Compound & Space group & System & Theory & Remark & Result \\
\hline
a-SiO$_{2}$ carrying 1.4 free OH nm⁻² & - & ligand transfer O* + PF5 → O-PF4* + F*, which hands F to a top Si atom (originally bonded to 4 O), lateral cell area of 1.45 nm² & RPBE//r2SCAN+rVV10 & not checked against measurements; one patch of a glass that a learned potential made; other bonds change too; the site is in a strained three-membered ring; the surface is metastable, as it has a lower form & barrier height for the reverse reaction 1.78 eV \\
4H-SiC & P6$_{3}$mc & Ga substituting for Si neighboring S substituting for C, 4H polytype, charge state +1, point group Cs & DFT-r2SCAN & - & mean S–Si distance (defect S to 3 Si neighbours) 2.153 Å; total spin magnetic moment 0 μ_B \\
wurtzite AlN with 16.7% Mg and 16.7% Ti on the cation sublattice & - & (0001) thin film, in-plane biaxial strain +2%, one Al$_{32}$Mg$_{8}$Ti$_{8}$N$_{48}$ quasirandom supercell, homogeneous ferroelectric switching along the path through the planar h-BN-like configuration & DFT (LDA) & the same calculation in r2SCAN+rVV10 missed its lab check; real films switch at far lower fields & intrinsic switching field from the maximum slope of the energy path, forward 11.0 MV/cm; intrinsic switching field from the maximum slope of the energy path, backward 10.7 MV/cm \\
clean ($\bar{1}$11) surface of HfO$_{2}$ in the monoclinic phase & - & band of the antisymmetric Si-C stretch of CH3 bonded to Si (mixed with the rock of CH3 bonded to Si; 2 modes per cell) at the reacting site after the step SiMe3(NMe2) → SiMe3* + NMe2*, lateral cell size 1.3 nm² & rev-vdW-DF2 & not checked against measurements; the product may have lower forms & infrared band strength per cell for out-of-plane polarisation 0.2 km/mol \\
amorphous Ga$_{2}$O$_{3}$ & - & O atom (bonded to 3 Ga; to 4 Ga without the defect; 2.82 Å from the defect) at interstitial H (charge +1; as a hydroxyl; nearest metals Ga at 2.3 Å, Ga at 2.4 Å, Ga at 2.7 Å, Ga at 2.7 Å and Ga at 3.0 Å) & HSE06 on r2SCAN geometries & such values missed their lab check; a learned potential made the glass & ¹⁷O quadrupole coupling C_Q (eQV_zz/h) 5.00 MHz \\
dissociation of adsorbed CH$_{3}$OH into adsorbed CH$_{3}$O and H on (CH$_{3}$)$_{3}$CN-precovered Mo(110) (2.9 (CH$_{3}$)$_{3}$CN per nm²) & - & simulation cell of 1.75 nm² in the surface plane & rev-vdW-DF2 & not checked against measurements & energy change of the surface reaction, each species adsorbed on its own -1.67 eV \\
Cl substituting for Cu at the Σ5 (310)[001] symmetric tilt grain boundary in θ-CuAl2 & - & GB solute coverage = 1.1 atoms nm⁻² & LAK + Landauer transport & the same calculation in r2SCAN missed its lab check on pure metals' clean boundaries; may include another fault beside the boundary; may not be converged & Δγ$_{GB}$ (specific resistance change from the clean GB) 0.252 fΩ m²; RA 0.776 fΩ m²; average reflection probability R 41.4 %; Landauer G/A 0.5331 ×10¹⁵ S/m² \\
hydroxyl-covered hexagonal La$_{2}$O$_{3}$(0001) bearing 10.0 OH groups per square nanometer & - & surface O atom (bonded to 2 La, and to Ti of the adsorbate; 0.1 Å below the adsorbate-free surface's top heavy atom) beside the adsorbed product of the step O-Ti(NMe2)3* + H2O → O-Ti(NMe2)2(OH)* + HNMe2 (earlier: Ti(NMe2)4 binds at O-H and loses NMe2 as HNMe2), coverage = 0.83/nm2 & r2SCAN ΔSCF on r2SCAN+rVV10 geometries & its lab check passed, but had no case like this; one of several forms of this termination; the surface is metastable, as it has a lower form; the product may have lower forms; a little less sure, as it converged slowly & O 1s binding energy (referenced to the vacuum level of the adsorbate-free surface, calibrated to one measured line) 533.11 eV \\
GaF$_{3}$(01$\bar{1}$2), fivefold site & - & ligand transfer F* + HCl → Cl* + HF, which hands Cl to a top Ga atom (originally bonded to 5 F), lateral cell area of 2.01 nm² & HSE06-D3(BJ)//r2SCAN+rVV10 & not checked against measurements; the ligand ends on another atom & ΔE$_{reaction}$, most strongly bound state found to noninteracting products 1.23 eV \\
cubic diamond (C) & - & substitutional Se, charge -1, spin 1/2, about Cs symmetry, nucleus: C with 3 C at 1.51 to 1.52 Å and 1 Se at 1.87 Å, 1.87 Å from the atom with the most spin, the lower in isotropic coupling's size of 2 such & DFT-HSE06 & this charge is never the stable one; probably depends on the cell's size & isotropic HFCC for ¹³C 131 MHz; anisotropic ¹³C HFC A$_{aniso}$ (A∥ = A$_{iso}$ + 2A_aniso) 7.18 MHz; local spin population from Voronoi analysis 0.079 electrons; l = 0 projected spin population in the atom's PAW sphere 0.017 electrons; net p-electron spin within the atom's projector augmented-wave sphere 0.039 electrons \\
bare GaP(110) & - & etch step (*F)(*PF)GaF2 → the surface without it + GaF3(g) (GaF3 leaving; once the site has reacted with 3 F2), 1.25 nm² cell & r2SCAN+rVV10 & - & ZPE correction to ΔE$_{r}$ to the separated products -0.04 eV \\
otherwise hydrogen-terminated Ge(001) 2x1 surface & - & reaction SiH2Cl2(g) → SiH2Cl* + Cl* (dissociative adsorption; SiH2Cl goes to the Ge atom and Cl to the Ga atom) at the two atoms of one dimer (bare Ge and bare Ga), 2.56 nm² slab cell & r2SCAN+rVV10 & - & zero-point vibrational energy (ZPVE) correction to the barrier height, measured from the adsorbed state -0.02 eV; ZPE correction to the transition state energy, referenced to the separated reactants 0.00 eV; ZPE(adsorbed state before reaction) − ZPE(separated reactants) 0.02 eV; zero-point vibrational energy (ZPVE) correction to the reaction energy of the product relative to the separated reactants -0.01 eV \\
pristine Al(111) & - & band of the antisymmetric Ru-C stretch of C bonded to O and Ru (mixed with the skeletal bend at C bonded to three C and Ru; 2 modes per cell) at the reacting site after the step Ru(dmbd)(CO)3 → Ru(dmbd)(CO)2* + CO* (dmbd = 2,3-dimethylbutadiene), lateral cell size 1.1 nm² & r2SCAN+rVV10 & not checked against measurements; the product may have lower forms & infrared band strength per cell for out-of-plane polarisation 5.4 km/mol \\
amorphous In-Ga oxide (In:Ga = 2:1) & - & O atom (bonded to 2 In and 1 Ga; 2.14 Å from the defect) at an O vacancy (charge +2; the missing O was bonded to 2 In and 1 Ga; nearest metals Ga at 2.0 Å, In at 2.0 Å, In at 2.5 Å, In at 3.4 Å and In at 3.4 Å) & LAK on r2SCAN geometries & such values missed their lab check; a learned potential made the glass & ¹⁷O quadrupole coupling C_Q (eQV_zz/h) 5.72 MHz \\
amorphous InGaZnO4 & - & O atom (bonded to 1 In and 3 Zn; 2.89 Å from the defect) at interstitial H (charge -1; as H on metal; nearest metals Zn at 1.6 Å, In at 1.9 Å, Zn at 2.5 Å, Ga at 3.5 Å and Ga at 3.5 Å) & LAK on r2SCAN geometries & such values missed their lab check; a learned potential made the glass; usually not the lowest form at this charge & ¹⁷O quadrupole coupling C_Q (eQV_zz/h) -2.14 MHz \\
bare α-Al2O3(0001) & - & reaction SiH3* → SiH2* + H* (further dissociation; following SiH3(NiPr2) → SiH3* + NiPr2*; the grafted Si is bonded to one O of the surface), 1.37 nm² cell & HSE06-D3(BJ)//r2SCAN+rVV10 & not checked against measurements & energy change of the reaction -0.45 eV; reaction energy to the product, at the best site found -0.97 eV \\
amorphous In-Ga-Zn oxide (In:Ga:Zn = 3:2:1) & - & In atom (bonded to 5 O; 3.33 Å from the defect) at interstitial H (charge -1; as H on metal; nearest metals Ga at 1.7 Å, Ga at 1.9 Å, Ga at 2.8 Å, Ga at 2.9 Å and In at 3.3 Å) & DFT-r2SCAN & such values missed their lab check, which had only other elements; a learned potential made the glass; usually not the lowest form at this charge & ¹¹⁵In quadrupole coupling C_Q (eQV_zz/h) 226 MHz; quadrupole asymmetry parameter η 0.69 \\
InAl$_{7}$N$_{8}$ & Cm & Mn interstitial defect, chemically ordered alloy & DD-RSH-CAM & a lower state may be missing; this method missed its lab check on levels & ZPL energy for electron capture by the +3 charge state 4.86 eV; Franck–Condon shift for electron capture at charge +3 0.92 eV; avg. phonon energy (e⁻ capture at q = +3) 79 meV; lower bound to the Huang-Rhys S factor for electron capture at a centre in charge state +3 11.6; classical nonradiative multiphonon (NMP) barrier for electron capture in charge state +3 4.24 eV; PL peak position for radiative electron capture by the +3 charge state 3.95 eV \\
Pt(CH3)2(CO)2 adsorbed on Si-terminated PtSi(011) (axes b < a < c) precovered with 3.8 N(CH3)2 per nm² & - & simulation cell of 1.58 nm² in the surface plane & r2SCAN+rVV10//rev-vdW-DF2 & the same calculation in rev-vdW-DF2 missed its lab check on clean surfaces; it may split as it lands & change in adsorption energy relative to the clean surface (positive = weaker binding) 0.44 eV \\
amorphous gallium-zinc oxide (2:1 Ga:Zn) & - & O atom (bonded to 3 Ga; 2.37 Å from the defect) at interstitial H (charge -1; as a hydroxyl; nearest metals Zn at 2.2 Å, Zn at 2.5 Å, Ga at 2.5 Å, Ga at 2.7 Å and Ga at 2.7 Å) & DFT-r2SCAN & not checked against measurements; a learned potential made the glass; the structure isn't a minimum in HSE06; metals trap two of the electrons; includes a lasting rearrangement of the glass; without the cell's charged background, about 0.2 eV higher per unit of positive charge; with the core hole its sign may differ & ΔE$_{B}$(O 1s, initial state) with respect to the pristine-film O average -0.04 eV; change in the atom's initial-state O 1s binding energy on introducing the defect -0.14 eV \\
amorphous indium-zinc oxide (1:5 In:Zn) & - & Zn atom (bonded to 4 O; 3.19 Å from the defect) at interstitial H (charge -1; as H on metal; nearest metals Zn at 1.7 Å, Zn at 1.7 Å, Zn at 1.9 Å, Zn at 3.1 Å and Zn at 3.2 Å) & DFT-r2SCAN & such values missed their lab check; a learned potential made the glass; usually not the lowest form at this charge & QCC C_Q for Zn-67 8.7 MHz; quadrupole asymmetry parameter η 0.67 \\
regular Si–O bond in the interfacial region of SiO$_{2}$ on Si(001) & - & 0.7 Å into the amorphous SiO2 from interface 1, total charge 0, reaction: among the atoms of Si-O + HF, a step that breaks F-H and forms Si-F and O-H & r2SCAN + transition-state theory with a kT/h prefactor & one path at one site in one model; a more direct path may be much lower; not checked against measurements & log10 k_−1 (k_−1 in s⁻¹, reverse step, ZPE-corrected) at 125 °C 9.8; log10 k_−1 (k_−1 in s⁻¹, reverse step, ZPE-corrected) at 400 °C 11.3 \\
RhAl & Pm-3m & K migration by the vacancy mechanism, on Al's site, paired with a vacancy of Al & PBEsol on r2SCAN geometries & not checked against measurements & solute–vacancy binding energy (positive = attractive) -0.08 eV \\
amorphous oxide with a metal composition of In:Ga:Zn = 1:3:6 & - & O atom (bonded to 1 Ga and 3 Zn; 3.89 Å from the defect) at interstitial H (charge -1; as a hydroxyl; nearest metals Zn at 2.4 Å, In at 2.6 Å, Ga at 2.6 Å, Ga at 2.6 Å and Zn at 2.7 Å) & HSE06 on r2SCAN geometries & such values missed their lab check; a learned potential made the glass; metals trap two of the electrons, and in HSE06 such forms are almost never as stable as charge +1 & ¹⁷O quadrupole coupling C_Q (eQV_zz/h) -2.56 MHz \\
V on Si's site with added H near the interface of nitrided SiO2 on the polar faces of 4H-SiC & - & interface 1, nitrided SiO$_{2}$ against the Si face ((0001)) of 4H-SiC, 3.1 Å into the 4H-SiC & DFT-HSE06 & one site in one model & spin-only total magnetic moment of the supercell, charge state +2 0.00 μ_B \\
amorphous La2Si2O7 & - & one H2O molecule, at one cell's bottleneck, in a ring of 2 La, 3 Si and 5 O atoms, centred 1.6 Å from the nearest atom of the undisturbed glass, closest contact H to O 1.39 Å & transition-state theory on r2SCAN+rVV10 & not checked against measurements; a learned potential made the glass; bonds of the glass change; for the intact gas, which may also react with the glass; a lower path may be missing; uncertain by an order of magnitude or more; a real film may be far more permeable & log_10 of the 200 °C dilute-gas permeability through that cell, expressed in mol s⁻¹ m⁻¹ Pa⁻¹ -27.4; log_10 of the 400 °C dilute-gas permeability through that cell, expressed in mol s⁻¹ m⁻¹ Pa⁻¹ -24.2; log_10 of the 900 °C dilute-gas permeability through that cell, expressed in mol s⁻¹ m⁻¹ Pa⁻¹ -20.8 \\
pristine Cu(111) & - & band of the bend of CH bonded to two C (mixed with the bend of CH bonded to two C and Cu; the 7th highest in wavenumber of 8 such; one mode per cell) at the reacting site after the step aniline → NHPh* + H* (aniline dissociates at a bond to H), lateral cell size 0.9 nm² & r2SCAN+rVV10 & not checked against measurements; the product may have lower forms & infrared band strength per cell for out-of-plane polarisation 0.1 km/mol \\
complex formation in water (C$_{3}$H$_{4}$O$_{4}$ + [WO$_{2}$(C$_{3}$H$_{2}$O$_{4}$)(OH)$_{2}$]²⁻ → [WO$_{2}$(C$_{3}$H$_{2}$O$_{4}$)$_{2}$]²⁻ + 2 H$_{2}$O) & - & ligand, in any protonation state: malonate & r2SCAN-D4/SMD//B3LYP-D4 with 12 explicit outer waters & not checked against measurements, and ωB97M-V/SMD's mean absolute error on binding constants is 2.5 log units & log10 equilibrium constant (25 °C) 0.1 \\
MoP & P-6m2 & Cl trapped at a vacancy of Mo, Cl next to 2 Mo and 6 P & DFT-r2SCAN & not checked against measurements & binding energy of interstitial chlorine to the vacancy excluding ZPE (positive for attraction) 3.61 eV; E$_{b}$ of interstitial Cl to the vacancy (with ZPE, E$_{b}$ > 0 for attraction) 3.63 eV \\
amorphous Ga-Zn oxide (Ga:Zn = 1:2) & - & Zn atom (bonded to 5 O; 3.76 Å from the defect) at an O vacancy with one H 2.6 Å away (charge -1; as H on metal; the missing O was bonded to 4 Zn; the metals nearest to the vacant site are Zn at 1.5 Å, Zn at 1.6 Å, Zn at 1.8 Å, Zn at 2.1 Å and Zn at 3.5 Å) & DFT-r2SCAN & not checked against measurements; a learned potential made the glass; metals trap two of the electrons, and in HSE06 such forms are almost never as stable as charge +1; without the cell's charged background, about 0.2 eV higher per unit of positive charge; with the core hole its sign may differ & ΔE$_{B}$(Zn 1s, initial state) with respect to the pristine-film Zn average -0.52 eV; change in the atom's initial-state Zn 1s binding energy on introducing the defect 0.06 eV \\
polar orthorhombic (Pca21) Hf$_{0.5}$Zr$_{0.5}$O$_{2}$ with La on 6.25% of the cation sites and Ta on 6.25% of the cation sites & - & (001) film, in-plane biaxial strain 0%, a single quasi-random Hf$_{14}$Zr$_{14}$La$_{2}$Ta$_{2}$O$_{64}$ configuration, best (lowest) unconstrained path found for reversing P in 32 f.u. & DFT-r2SCAN & not checked against measurements; its saddle is one of uniform reversal & polarisation switching barrier 29.5 meV per formula unit \\
wurtzite AlN with 8.33% Mg and 8.33% Ti on the cation sublattice & - & (0001) film, in-plane biaxial strain -1%, a single quasi-random Al$_{40}$Mg$_{4}$Ti$_{4}$N$_{48}$ configuration, best (lowest) unconstrained path found for reversing P in 48 f.u. & DFT-PBEsol & not checked against measurements & polarisation switching barrier 81.2 meV per formula unit \\